| crystal | symmetry | functional | remark | mixing enthalpy with respect to Fm-3m PbSe and Fm-3m SnSe [meV/atom] |
|---|---|---|---|---|
| Sn3PbSe4 | Pm-3m, No. 221 | DFT-LDA | doubtful: it includes the strain energy of another functional's geometry | 2.371 |